r2SCAN predicts that orthorhombic TiNiSi (112) (spin-unpolarized) has a WF of 4.49 eV.

r2SCAN predicts that intermetallic NaIn3 (211) in Pm-3m has a surface formation energy of 0.43 J/m².

r2SCAN predicts that MgAl3GeN5 in P-421m has a magnetic moment per atom of 0.00 Bohr magnetons per atom.

r2SCAN gives a (10-1)-oriented surface of manganese aluminum nitride (MnAl3N4) in Cm (remark: may be polar) a surface formation energy of 2.15 J/m².

r2SCAN+rVV10 gives zinc tin oxide (Zn3SnO5) in Pmn21 a mean atomic volume of 11.8 Å³/atom.

r2SCAN gives the (311) surface of Li8O(SO4)3 in Fm-3c (remark: perhaps lowered by a distortion) a surface formation energy of 0.22 J/m².

r2SCAN gives platinum gold iridium oxide (Pt2Au2IrO5) in Pmn21 (spin-unpolarized) a mean atomic volume of 12.5 Å³/atom.

r2SCAN predicts that yttrium hafnium nitride (YHf3N3) in R-3m has a mean atomic volume of 14.0 Å³/atom.

r2SCAN predicts that zinc indium oxide (Zn2InO4) in C2/m has a calculated smallest direct gap of 0.42 eV.

r2SCAN predicts that silver aluminum oxide (Ag3Al11O18) in C2/m has a mass per unit volume of 4.69 g/cm³ and an energy of cohesion of 5.93 eV per atom.

r2SCAN+U+rVV10 gives bismuth vanadium oxide (Bi2VO4) in C2/c a mean atomic volume of 16.9 Å³/atom.

SCAN predicts that MnTiN2 in P2/c has a mean atomic volume of 10.0 Å³/atom.

r2SCAN predicts that a (103)-oriented surface of barium copper oxide (BaCu2O2) in I41/amd has a surface formation energy of 0.73 J/m².

r2SCAN gives molybdenum cobalt silicide (MoCoSi) in Imma a bulk modulus B0 of 283 GPa.

r2SCAN+rVV10 predicts that intermetallic Mg3Hf in Pm-3m (spin-unpolarized) has a mean atomic volume of 21.4 Å³/atom.

r2SCAN+rVV10 predicts that MgSnP2 in I-42d has a mass per unit volume of 3.43 g/cm³ and an energy of cohesion of 3.50 eV per atom.

r2SCAN+rVV10 gives scandium tin selenide (Sc2SnSe5) in P-1 a mass per unit volume of 4.86 g/cm³, an energy relative to competing phases of 78 meV per atom and an energy of cohesion of 4.50 eV per atom.

r2SCAN+U predicts that cobalt iridium oxide (Co3Ir2O7) in Pmn21 has a magnetic moment per atom of 0.00 Bohr magnetons per atom.

r2SCAN predicts that lutetium oxide (Lu3O4) in P-1 has an energy relative to competing phases of 45 meV per atom.

r2SCAN predicts that intermetallic W2NiCu in P-3 has a formation enthalpy of 0.04 eV per atom.

a search for other structures (r2SCAN, from learned potentials' guesses) gives MgBe5N4 in R3m an energy of the lowest-lying other polymorph found by crystal structure prediction with respect to the given structure of 26 meV per atom.

r2SCAN+U predicts that neodymium manganese vanadium oxide (NdMn3V4O12) in Im-3 has a formation enthalpy of -2.56 eV per atom.

r2SCAN+U predicts that vanadium fluoride (VF3) in R-3c has a magnetic moment per atom of 0.50 Bohr magnetons per atom.

PBEsol+DMFT at 600 K with J = 0.3 eV predicts that lithium cobalt oxide (LiCo2O4) in C2/c (j: 0.3, double counting: following, bands: pbesol, kelvin: 600) has a magnetic-ion share of the DMFT DOS at the gap edge where that share is smaller (0 if gapless or if a wide band sets the gap) of 43 %.

r2SCAN gives Na3BO3 (0001) in P63/m an ionization potential of 4.79 eV.

PET-MAD corrected by r2SCAN, by classical dynamics at 300 K predicts that BN in P63/mmc (temperature: 1600) has a linear expansion coefficient α at 300 K from MD with a DFT-corrected force field of 12.4 ×10⁻⁶ K⁻¹.

r2SCAN predicts that intermetallic NbCoPd4 in Amm2 has a mass per unit volume of 10.84 g/cm³, an energy relative to competing phases of 89 meV per atom, an energy of cohesion of 4.83 eV per atom and a density of states at the Fermi level of 0.40 per eV per atom.

r2SCAN+U gives barium manganese oxide (Ba2MnO4) in I4/mmm a mean atomic volume of 14.6 Å³/atom.

r2SCAN gives Ba5CuC2O2 in C2/m a mass per unit volume of 4.50 g/cm³, an energy relative to competing phases of 66 meV per atom, an energy of cohesion of 4.59 eV per atom and a density of states at the Fermi level of 0.19 per eV per atom.

r2SCAN gives the (110) surface of Mn2SiO4 in I-42d a surface formation energy of 0.97 J/m².

r2SCAN gives calcium gallium arsenide (Ca4Ga5As) in P3m1 (remark: the magnetic order is undecided) a maximum magnetic moment on an individual atom of 0.11 Bohr magnetons, a saturation magnetisation μ_0M_s of 0.00 T and a spin polarization ratio at the Fermi energy (absolute value) of 3 %.

r2SCAN+rVV10 gives Nb3As4 in C2/m a mass per unit volume of 7.76 g/cm³, an energy relative to competing phases of 19 meV per atom, an energy of cohesion of 5.37 eV per atom and a density of states at the Fermi level of 0.20 per eV per atom.